Calculations on K3LuP2 [Ibam] with r2SCAN+rVV10 shifted to the HSE06 gap yield a refractive index for 589 nm light polarised parallel to the a-axis of 2.49, a refractive index along the b axis at 589 nm of 2.54 and a RI at 589 nm (along c) of 2.66.

With r2SCAN+rVV10 shifted to the HSE06 gap, we obtain for Br$_{8}$CsPuSn$_{2}$ [P$\bar{1}$] an index of refraction at 589 nm along a principal axis tilted 39° from b of 1.90, a 589 nm refractive index for polarization 4° off the c-axis of 1.97 and a refractive index at 589 nm in a direction 37° from the a axis of 2.02.